Calculated properties

When the splitting of an adsorbed Si₂ molecule into 2 Si adatoms on Ru(101̄5) is calculated with r²SCAN+rVV10//rev-vdW-DF2 (remark: not checked against measurements; an adsorbate's atoms are at most weakly bonded to each other), the ΔE_rxn (species adsorbed separately) is -0.32 eV.
We ran harmonic transition-state theory on rev-vdW-DF2 on SiF₂N(CH₃)₂(ads) → SiFN(CH₃)₂(ads) + F(ads) on Si-terminated TaSi₂(101̄2) (remark: this method missed its lab check on barriers) and found that its log10(kf/s⁻¹) at 200 °C is 1.1, its log10(kf/s⁻¹) at 300 °C is 3.2, its log10(kf/s⁻¹) at 400 °C is 4.6 and its log10 kb (s⁻¹ per site, unit coverages) at 300 °C is 7.8.
We ran ωB97M-V//ωB97X-D3(BJ) on gaseous W(CO)4(PF3) (name: tetracarbonyl(trifluorophosphine)tungsten) (remark: not checked against measurements; far from the other functionals) and found that its vertical ionization potential is 8.23 eV and its adiabatic IP is 7.97 eV.
When W on a lattice site in cubic diamond (C) (neutral, 2 unpaired electrons) is calculated with HSE (remark: from a small supercell, whose images affect the defect strongly), the onsite force constant Φii of the tungsten atom along any direction is 51.5 eV/Å².
We ran RPBE on rescaled rev-vdW-DF2 geometries on a single Zn-for-Mo substitution in the uppermost atomic plane of Mo(111) (remark: the same calculation in rev-vdW-DF2 missed its lab check on pure metals) and found that its reaction energy ΔE for host + Zn(s) → Zn-substituted host + Mo(s) is -0.75 eV and its segregation energy ΔE_seg referenced to a like site 5.2 Å beneath the surface (negative values favour this site) is -1.71 eV.
We ran transition-state theory on rev-vdW-DF2//r²SCAN+rVV10 on MoO2Cl2 adsorbed on a full inhibitor layer of acetylacetone (enol) (bound by Hacac + OH* → C5H7O2* + H2O; 3.0 per nm²) on hydroxylated monoclinic ZrO2(-111), with 4.5 bridging OH per nm² (1.33 nm² cell, gas at 10 Pa) (remark: not checked against measurements; with estimated vibrations) and found that its log10 of the equilibrium fractional coverage by the intact molecule at 400 °C, ignoring reactions is -11.1.
When a single Co adatom on bare InP(110) (including any reaction with the surface) is calculated with GGA-PBEsol (remark: the same calculation in r2SCAN+rVV10 missed its lab check; an atom lies within the surface; it reacts with the surface, and a lower structure may well be missing), the Eb = E_slab + E_atom − E_slab+atom is 3.93 eV.
When an O atom (bonded to 2 In and 2 Ga; 2.66 Å from the defect) at an O vacancy holding one H (charge +1; as H on metal; the missing O was bonded to 1 In and 3 Zn; nearest metals Zn at 1.9 Å, Zn at 2.3 Å, In at 2.6 Å, Zn at 2.9 Å and Ga at 3.2 Å) in a-InGaZnO₄ model prepared by cooling at 270 K/ps is calculated with r²SCAN (remark: not checked against measurements; a learned potential made the glass; includes a lasting rearrangement of the glass; without the cell's charged background, about 0.2 eV higher per unit of positive charge; with the core hole its sign may differ), the initial-state contribution to the O 1s binding energy shift from the average over O atoms in the defect-free film is 0.29 eV and the defect-induced initial-state shift in the O 1s binding energy of the same atom is -0.15 eV.
We ran ωB97M-V/SMD//B3LYP-D4 with no outer waters on [CoCl₃(H₂O)₃] dissolved in water (octahedral, singlet) and found that its HOMO eigenvalue is -9.712 eV, its E(LUMO) (may correspond to a diffuse state) is -1.100 eV, its continuum-model energy of solvation is -111.9 kJ/mol and its molecular electric dipole moment is 5.49 D.
We ran PBE0-D3(BJ)//ωB97X-D3(BJ) on the gas-phase dissociative electron attachment e⁻ + MgCp2 → MgCp + Cp⁻ (remark: not checked against measurements) and found that its thermochemical onset at 0 K is 1.59 eV.
When random substitution of aluminum by copper in IrAl in Pm3̄m, cubic (6.1 per 100 lattice sites, or 12% of the Al sites) is calculated with r²SCAN on PBEsol geometries, the density of states at the Fermi level is 0.15 states/(eV atom).
When the gas-phase dissociative ionization e⁻ + SiMe2(NHtBu) → SiMe(NHtBu)⁺ + CH3 + 2 e⁻ is calculated with PBE0-D3(BJ)//ωB97X-D3(BJ) (remark: not checked against measurements), the thermochemical onset at 0 K is 9.44 eV.
We ran r²SCAN+rVV10 on polar orthorhombic (Pca21) Hf₀.₅Zr₀.₅O₂ with B on 6.25% of the cation sites and compensating vacancies on 1.56% of the O sites (stress-free, one quasi-random Hf15Zr15B2O63 cell, single domain, axis 1 the long one and 3 along the polarization as counted from fluorite) (remark: not checked against measurements) and found that its stiffness matrix element C44 is 76 GPa, its stiffness matrix element C55 is 60 GPa and its stiffness matrix element C66 is 100 GPa.
We ran r²SCAN ΔSCF on N on the O site paired with interstitial H in bixbyite In₂O₃ in Ia3̄, cubic (charge 0, atom: N with 1 H at 1.03 Å, 4 In at 2.16 to 2.49 Å and 1 O at 2.79 Å, part of the defect) (remark: such values missed their lab check) and found that its N 1s binding energy minus that of nitrogen substituting for oxygen in charge state -1 is 1.56 eV, its initial-state component of the N 1s XPS chemical shift, referenced to nitrogen substituting for oxygen in the -1 charge state is 1.01 eV and its final-state relaxation contribution to the N 1s BE shift (reference: N on the O sublattice at charge -1) is 0.55 eV.
When the gas-phase reaction HfCl3(OEt) → HfCl3(OH) + C2H4 is calculated with transition-state theory on CCSD(T)//PBE0-D3(BJ) (remark: not checked against measurements), the log10 of the high-pressure-limit unimolecular rate constant k∞ in s⁻¹ at 200 °C is -15.6, the log10 of the high-pressure-limit unimolecular rate constant k∞ in s⁻¹ at 300 °C is -10.4 and the log10 of the high-pressure-limit unimolecular rate constant k∞ in s⁻¹ at 400 °C is -6.8.
When the jump of one solute Mn atom into a neighboring Ir vacancy in Ir in Fm-3m (2.72 Å jump with fractional vector 0, 0.5, 0.5) is calculated with RPBE (remark: not checked against measurements), the saddle-point energy relative to the initial state is 1.18 eV.